Computed values

| Compound | Symmetry | Functional | Density [g cm⁻³] | Formation energy with respect to competing phases [meV per atom] | E_coh [eV per atom] | Total density of states (TDOS) at E_F [per eV per atom] |
|---|---|---|---|---|---|---|
| dicalcium nitride | R-3m | r2SCAN | 2.18 | -80 | 3.89 | 0.26 |